Ir1 Mg1 O6 Ta1 [#102] | HSE06 | calculated direct gap Eg^dir: 1.65 eV
B1 Fe1 H1 O9 P2 Rb1 [#14] | HSE06 | maximum magnitude of the atomic-sphere moment μ(Fe): 4.08 μB
Gd1 Zn12 [#139] | r2SCAN | total magnetic moment per atom: 0.00 μB/atom
Ag1 Hf1 Rb1 S1 Se1 Te1 [#11] | r²SCAN+rVV10 | imaginary dielectric function ε2 (interband only) at 3 eV: 8.8 | imaginary dielectric function ε2 (interband only) at 5 eV: 7.2
Ca2YbSbO6 [Pc] | r²SCAN shifted to the HSE06 gap | n at 589 nm along the indicatrix axis 15° from the crystallographic c axis: 1.77 | real part of the refractive index for E ∥ b at 589 nm: 1.80 | n(589 nm) at 19° from the a axis: 1.80
Si1 Te3 Y1 [#162] | r²SCAN+rVV10 | bulk-to-shear modulus ratio: 1.56 | longitudinal speed of sound: 2.90 km/s | shear wave velocity: 1.71 km/s | Debye velocity: 1.89 km/s | Debye temp.: 175 K | κL,min: 0.34 W m-1 K-1
Co1 F5 Y1 [#15] | r²SCAN+U | electron effective mass for density of states calculations: 25 mₑ | effective density of states for electrons at T = 300 K: 3.1e+21 per cm³ | energy difference from the first conduction band to the next with the same spin: 0.99 eV | effective mass of a hole (m*h): 42 mₑ | density of states effective mass of holes: 21 mₑ | effective density of states for holes at T = 300 K: 2.4e+21 per cm³
As1 Pd6 Sn1 [#123] | r2SCAN | resistivity–mean free path product along the worst axis: 22.8 ×10⁻¹⁶ Ω m²